Simulation summary

- Y$_{3}$AuAl$_{3}$Ge$_{2}$ (P$\bar{6}$2m): r2SCAN absorption cross section per unit volume of a small sphere in water from 400 to 700 nm 11 μm²/μm³, absorption cross section per unit volume of a small sphere in water from 700 to 1350 nm 4.4 μm²/μm³
- Fe$_{4}$CoGa$_{2}$ (R$\bar{3}$m): r2SCAN absorption cross section per unit volume of a small sphere in water from 400 to 700 nm 19 μm²/μm³, absorption cross section per unit volume of a small sphere in water from 700 to 1350 nm 6.5 μm²/μm³
- TaNbC (P3m1): r2SCAN absorption cross section per unit volume of a small sphere in water from 400 to 700 nm 12 μm²/μm³, absorption cross section per unit volume of a small sphere in water from 700 to 1350 nm 4.9 μm²/μm³
- La$_{2}$Ni$_{3}$Zn$_{5}$ (P$\bar{4}$m2): r2SCAN absorption cross section per unit volume of a small sphere in water from 400 to 700 nm 18 μm²/μm³, absorption cross section per unit volume of a small sphere in water from 700 to 1350 nm 4.1 μm²/μm³
- BaPdIn$_{2}$Sn (I4mm): r2SCAN absorption cross section per unit volume of a small sphere in water from 400 to 700 nm 18 μm²/μm³, absorption cross section per unit volume of a small sphere in water from 700 to 1350 nm 6.8 μm²/μm³
- MoCrIr$_{6}$ (P$\bar{6}$m2): r2SCAN absorption cross section per unit volume of a small sphere in water from 400 to 700 nm 6.4 μm²/μm³, absorption cross section per unit volume of a small sphere in water from 700 to 1350 nm 3.5 μm²/μm³
- LaPt2Cu (R-3m): r2SCAN absorption cross section per unit volume of a small sphere in water from 400 to 700 nm 15 μm²/μm³, absorption cross section per unit volume of a small sphere in water from 700 to 1350 nm 4.5 μm²/μm³
- Ni$_{5}$SiSb (P4/mmm): r2SCAN absorption cross section per unit volume of a small sphere in water from 400 to 700 nm 21 μm²/μm³, absorption cross section per unit volume of a small sphere in water from 700 to 1350 nm 4.6 μm²/μm³
- V2Co2Rh (P4/mbm): r2SCAN absorption cross section per unit volume of a small sphere in water from 400 to 700 nm 6.3 μm²/μm³, absorption cross section per unit volume of a small sphere in water from 700 to 1350 nm 2.7 μm²/μm³
- La$_{3}$Ir$_{4}$Ga$_{2}$ (C2/m): r2SCAN absorption cross section per unit volume of a small sphere in water from 400 to 700 nm 14 μm²/μm³, absorption cross section per unit volume of a small sphere in water from 700 to 1350 nm 5.0 μm²/μm³
- NbPd$_{12}$Al$_{3}$ (P4/mmm): r2SCAN absorption cross section per unit volume of a small sphere in water from 400 to 700 nm 12 μm²/μm³, absorption cross section per unit volume of a small sphere in water from 700 to 1350 nm 3.2 μm²/μm³
- BaPd$_{2}$As$_{2}$ (P4/nmm): r2SCAN absorption cross section per unit volume of a small sphere in water from 400 to 700 nm 29 μm²/μm³, absorption cross section per unit volume of a small sphere in water from 700 to 1350 nm 6.6 μm²/μm³
- MnAu$_{3}$ (P4/mmm): r2SCAN absorption cross section per unit volume of a small sphere in water from 400 to 700 nm 21 μm²/μm³, absorption cross section per unit volume of a small sphere in water from 700 to 1350 nm 4.4 μm²/μm³
- LuPd$_{2}$Sn (Fm$\bar{3}$m): r2SCAN absorption cross section per unit volume of a small sphere in water from 400 to 700 nm 25 μm²/μm³, absorption cross section per unit volume of a small sphere in water from 700 to 1350 nm 6.2 μm²/μm³
- Sr$_{2}$Pd$_{5}$As$_{2}$ (P4/mmm): r2SCAN absorption cross section per unit volume of a small sphere in water from 400 to 700 nm 21 μm²/μm³, absorption cross section per unit volume of a small sphere in water from 700 to 1350 nm 11 μm²/μm³
- CrRhO$_{4}$ (I4$_{1}$md): r²SCAN+U absorption cross section per unit volume of a small sphere in water from 400 to 700 nm 10 μm²/μm³, absorption cross section per unit volume of a small sphere in water from 700 to 1350 nm 12 μm²/μm³